| crystal | symmetry | theory | calculated Eg^dir − Eg (TASK) [eV] |
|---|---|---|---|
| MgSe2 | Pnnm | TASK | 0.04 |
| Sr(SCN)2 | C2/m | TASK | 0.11 |
| AgCdAsO4 | Fdd2 | TASK | 0.15 |
| Rb₂BaSnF₆ | No. 146 | TASK | 0.00 |